r²SCAN gives TlPb2AlF8 (P-1) an energy above the convex hull of 44 meV atom⁻¹, an E_coh of 4.39 eV per atom, a density of 7.00 g/cm^3 and a DFT+SOC formation energy of -2.789 eV per atom.